{"compound": "film of P63/mmc NiAs(10-10) on R-3m Bi2Se3(0001)", "method": "r2SCAN+rVV10", "smallest cross-interface atomic separation [Å]": 3.02, "dipole potential step across the interface [eV]": 0.09}
{"compound": "bilayer Nb2CS2", "method": "r2SCAN+rVV10", "remark": "this method failed a lab check: work of separation", "separation work [J/m2]": 0.381}
{"compound": "P4/mbm YB4(100) contact on P-6m2 InSe(0001)", "method": "r2SCAN+rVV10 with HSE06 band edges", "remark": "this method failed a lab check: a barrier's change between two metals on one substrate", "n-type Schottky barrier [eV]": 0.80, "p-type Schottky barrier [eV]": 0.30}
{"compound": "film of P63/mmc MnSb(10-10) on I4/mmm Gd2BiO2(001)", "method": "r2SCAN+rVV10", "interface separation energy [J/m2]": 2.02, "smallest cross-interface atomic separation [Å]": 3.08, "contact potential difference [eV]": 0.72}
{"compound": "Cmcm ScGe(010) on Pnma CaTiO3(010)", "method": "r2SCAN+rVV10", "remark": "this method failed a lab check: work of separation", "interface separation energy [J/m2]": 2.73}
{"compound": "Al0.8125In0.1875Sb/Ga0.3125In0.6875Sb heterojunction on InAs0.1875Sb0.8125(001)", "method": "HSE06 + SOC", "remark": "a layer has next to no gap", "conduction band step from the first layer to the second layer [eV]": -0.785, "valence band step from the second layer to the first layer [eV]": -0.252, "calculated energy gap of the first layer [eV]": 1.060, "calculated energy gap of the second layer [eV]": 0.023}
{"compound": "film of R-3m Bi(0001) on P63/mmc MoSe2(0001)", "method": "r2SCAN+rVV10", "smallest cross-interface atomic separation [Å]": 3.48, "dipole potential step across the interface [eV]": -0.42}
{"compound": "film of R-3c Ga2O3(10-11) on Pm-3m Ca3SnO(100)", "method": "r2SCAN+rVV10", "interface separation energy [J/m2]": 1.96, "smallest cross-interface atomic separation [Å]": 1.86, "dipole potential step across the interface [eV]": 2.82}